Calculated properties

| formula | space group | system | functional | remark | result |
|---|---|---|---|---|---|
| In₃AlAs₂Sb₂ | Amm2 | - | DFT-PBEsol | - | formation energy -0.14 eV per atom |
| LaPtGa2 | Cmmm | - | DFT-HSE06 | - | density of states within about 0.2 eV of the Fermi energy 0.347 states/eV per atom |
| YTiZrIr₂ | I4̄m2 | - | HSE03 | - | calculated energy gap 0.00 eV |
| NiAu₆In₂ | C2/m | - | DFT-r2SCAN | - | cell volume per atom 17.5 Å3/atom |
| Cs₃RhF₆ | R3̄ | - | mBJ | - | calculated energy gap 3.94 eV |
| Ca₃AsClBr₂ | P4/mmm | - | DFT (LDA) | - | cell volume per atom 26.8 Å3/atom |
| V₂MoO₈ | P1 | P1 order | DFT-r2SCAN | - | volumetric mass density 3.868 g/cm^3; average nearest-neighbor distance 1.714 Å; a 5.345 Å; unit-cell edge length b 5.384 Å; unit cell dimension c 9.923 Å |
| Cd₃Sn₂Se₂Te₃ | C2/m | on the lattice of Pb3Sn2Se2Te3 | DFT-PBEsol | - | density of states within about 0.2 eV of the Fermi energy 0.074 states/eV per atom |
| Cs₂NaAlI₆ | P3̄m1 | - | DFT-r2SCAN | - | cell volume per atom 43.9 Å3/atom |
| Ga₄NAs₃ | Cm | at 2.5 GPa | DFT-PBEsol | - | cell volume per atom 18.9 Å3/atom |
| C₃NH₅I | - | isolated sheet, on the lattice of C3NH5Br | DFT-PBEsol | - | E_vac − E_VBM 6.44 eV |
| BaBiSeS | R3m | - | mBEEF | - | formation energy -1.07 eV per atom |
| IrCr₂SbO₈ | Cmmm | - | MGGAC | doubtful | density of states within about 0.4 eV of the Fermi energy 0.186 states/eV per atom; degree of spin polarisation around EF 91.96 %; maximum local spin moment 2.686 μ_B |
| CrFe₃Te₄ | P4̄3m | -2% biaxial strain in the (001) plane | DFT-PBEsol | - | magnetization M 0.89 μ_B/atom |
| AgAuS₂ | C2/m | +1.5% biaxial strain in the (010) plane | rev-vdW-DF2 | - | power reflection coefficient at 589 nm 44.83 %; index of refraction at 589 nm 2.715; extinction coefficient k at 589 nm 2.426; index of refraction at 193 nm 1.511; extinction coefficient k at 193 nm 1.866 |
| Lu₆Se₅ | C2/m | - | DFT-PBEsol | - | incompressibility 84 GPa |
| GdSn3 | Pm-3m | - | DFT-r2SCAN | not the ground state | density of states within about 0.2 eV of the Fermi energy 0.567 states/eV per atom; mean Fermi velocity ⟨vF⟩ 7.125 10⁵ m/s; shear modulus (VRH average) 16.86 GPa; E_Hill 46.42 GPa; elastic stiffness coefficient c11 72.53 GPa; elastic stiffness coefficient c12 57.95 GPa |
| B1 AlN | - | -2% uniaxial strain along [110] | SCAN+rVV10 | - | electron effective mass m* 0.37 mₑ |
| Bi₆S₄Se₂Te₃ | Cm | - | HSE06+D3(BJ) | - | calculated lowest direct bandgap 0.826 eV |
| Ni₂AuCuSn₄ | P3̄m1 | - | DFT-PBEsol | without LO-TO splitting | highest-frequency Γ mode without LO–TO splitting 241 1/cm |
| ScCu₂O₄ | I4₁/a | - | DFT-PBEsol | - | cell volume per atom 9.8 Å3/atom |
| MoPt₄ | I4/mmm | - | DFT-r2SCAN | - | a 2.748 Å; unit cell dimension c 20.17 Å; volumetric mass density 19.10 g/cm^3; average nearest-neighbor distance 2.744 Å |
| La₂Sc₂In₂O | I4/mmm | - | DFT-PBEsol | doubtful: the average over energy may be far from the value at the Fermi level itself, and can even change the other way | density of states within about 0.2 eV of the Fermi energy 0.673 states/eV per atom |
| Cd₂Zr₃O₈ | C2/m | +1.5% biaxial strain in the (010) plane | DFT-r2SCAN | - | energy relative to the unstrained structure 4.128 meV atom⁻¹; average of the two in-plane principal stresses (tension taken as positive) 3.279 GPa |
| B19 VPt | - | +1.2% uniaxial strain along [100] | TM | - | mean Fermi velocity ⟨vF⟩ 3.131 10⁵ m/s; energy relative to the unstrained structure 2.689 meV atom⁻¹; uniaxial stress (tension positive) 4.958 GPa |
| Ta₂MnPd₉ | P4/mmm | - | DFT-r2SCAN | - | transverse wave speed cT in a polycrystalline solid 2.662 km/s; Debye temperature from elastic wave velocities 358.0 K |
| LiBa₂Fe₂N₃ | C2/c | - | DFT-PBEsol | - | density of states within about 0.4 eV of the Fermi energy 0.479 states/eV per atom; maximum local spin moment 1.745 μ_B |
| double perovskite Ba₂LuRuO₆ | - | started as P-1 | HSE12 | not the ground state; doubtful: it includes the strain energy of another functional's geometry | relative energy E_rel (reference: Fm3̄m structure) 0.01 meV atom⁻¹ |
| Ti₂MoIr₂CoAl₂ | P4̄m2 | - | PBEsol+DMFT | - | max. long-lived d moment (PM state) 0.423 μ_B; largest instantaneous d-electron local moment 1.758 μ_B; quasiparticle mass enhancement 1.365 |
| W₃MoCu₂Co₁₀ | P4/mmm | at 7.5 GPa | DFT-r2SCAN | doubtful: a reported test of magnetic order or of stability may not show what is said of it | maximum local spin moment 1.609 μ_B |
| Fe2OsB3 | R32 | - | DFT-PBEsol | without LO-TO splitting | highest-frequency Γ mode without LO–TO splitting 711 1/cm |
| NbIr | P4/mmm | -2.4% biaxial strain in the (100) plane, other dimensions held | vdW-DF3-opt2 | - | density of states within about 0.2 eV of the Fermi energy 0.757 states/eV per atom; mean Fermi velocity ⟨vF⟩ 6.578 10⁵ m/s; energy relative to the unstrained structure 40.92 meV atom⁻¹; average of the two in-plane principal stresses (tension taken as positive) -17.88 GPa |